Simulation summary

We ran r2SCAN on Au2 Ca3 Pt1 (Cmmm) and found that its maximum ρλ over the transport axes is 12.3 ×10⁻¹⁶ Ω m².
We ran r2SCAN on Al5 Hf1 Pd2 (I4/mmm) and found that its average volume of hafnium atoms by Bader partitioning is 17.2 Å^3, its average volume of palladium atoms by Bader partitioning is 22.5 Å^3 and its average volume of aluminum atoms by Bader partitioning is 12.5 Å^3.
We ran r2SCAN on Mg14 Zn1 Zr1 (P-6m2) and found that its electron population outside the atomic regions per formula unit is 0.25.
We ran r2SCAN on Co1 Ho1 Si1 (Pnma) and found that its density of states at the Fermi level is 0.67 per eV per atom.
When Ti3VIn2 (P-3m1) is calculated with r2SCAN (remark: metallic, and in good metals electrons carry most of the heat), the bulk/shear modulus ratio is 2.18, the longitudinal wave speed cL is 4.92 km/s, the vt is 2.62 km/s, the average sound velocity is 2.93 km/s, the Debye temp. is 333 K and the minimum lattice contribution to the thermal conductivity is 0.82 W/mK.
We ran r2SCAN+U on Ge1 Mn1 Ni2 O6 (R3) and found that its germanium 4p occupation number per atom is 0.9, its VBM-referenced center of mass of the occupied Ge 4p partial DOS is -5.85 eV, its oxygen 2p occupation number per atom is 5.1 and its VBM-referenced center of mass of the occupied O 2p partial DOS is -3.75 eV.
We ran r2SCAN on Mg5AgIn2 (Imm2) and found that its Drude plasma energy ħΩ_p is 6.42 eV, its root mean square (RMS) electron velocity on the Fermi surface is 10.7 ×10⁵ m/s, its product of resistivity and mean free path is 13.2 ×10⁻¹⁶ Ω m², its minimum plasma energy ħω_p is 5.43 eV, its largest principal value of ωp is 7.02 eV and its best-axis ρλ is 11.6 ×10⁻¹⁶ Ω m².
When Ag1 Ba2 O6 Rh1 (I4/m) is calculated with r2SCAN, the Vzz at the Ag nucleus is -7.36 ×10²¹ V/m², the EFG asymmetry parameter η at the Ag site is 0.00, the Vzz at the Ba nucleus is -7.84 ×10²¹ V/m², the EFG asymmetry parameter η at the Ba site is 0.00, the modulus of the barium nuclear quadrupole coupling e²Qq/h is 44.7 MHz and the maximum barium nuclear quadrupole resonance (NQR) frequency is 22.4 MHz.
When C11H9FN2O5 (P-1) is calculated with HSE06, the theoretical smallest valence-to-conduction band separation at the same k-point is 4.11 eV and the theoretical band gap in the presence of spin-orbit coupling is 4.11 eV.
When (H3O)Ga(H5O2)F5·2H2O (Pc) is calculated with r2SCAN+rVV10 shifted to the HSE06 gap, the photon energy at which the direct absorption coefficient reaches 1 μm⁻¹ is 8.12 eV, the theoretical blueshift of the absorption onset from the bandgap is 0.37 eV, the photon energy at which the direct absorption coefficient reaches 10 μm⁻¹ is 9.24 eV, the α at 589 nm (direct transitions only) is 0.00 per μm and the maximum theoretical PV efficiency for a 0.5-micrometer-thick absorber (direct absorption only) is 0.0 %.
When C4H6AuClN2 (P-1) is calculated with HSE06, the theoretical smallest valence-to-conduction band separation at the same k-point is 4.42 eV, the theoretical band gap in the presence of spin-orbit coupling is 4.25 eV and the theoretical SOC-corrected minimum direct gap is 4.25 eV.
We ran r2SCAN on C3 N1 Sc8 (R-3m) and found that its wavelength of the reflectance dip is 400 nm and its dip reflectivity R_dip is 26 %.
When Fe1 Ga3 Sr2 (P63/mmc) is calculated with r2SCAN, the orbital-resolved DOS at EF for Sr 4d (eV⁻¹ per Sr atom) is 0.22, the orbital-resolved DOS at EF for Fe 3d (eV⁻¹ per Fe atom) is 0.74, the orbital-resolved DOS at EF for Ga 4s (eV⁻¹ per Ga atom) is 0.031 and the orbital-resolved DOS at EF for Ga 4p (eV⁻¹ per Ga atom) is 0.18.
When Sr2AuGa4Ge3 (P-4m2) is calculated with r2SCAN, the small-sphere absorption in water over the 400–700 nm range is 13 μm²/μm³ and the small-sphere absorption in water over the 700–1350 nm range is 4.3 μm²/μm³.
When MgZnSe2 (Cm) is calculated with r2SCAN+rVV10, the G is 21.9 GPa, the modulus of elasticity in tension is 58.4 GPa, the Poisson's ratio is 0.33, the volumetric mass density is 4.25 g/cc, the modulus of hydrostatic compression is 58.5 GPa and the universal anisotropic index is 0.99.
When C6H12N4O6 (P21/c) is calculated with r2SCAN+rVV10 shifted to the HSE06 gap, the refractive index at 589 nm for light polarized along b is 1.54, the n(589 nm) at 34° from c is 1.63 and the RI at 589 nm (vibration direction 42° from a) is 1.73.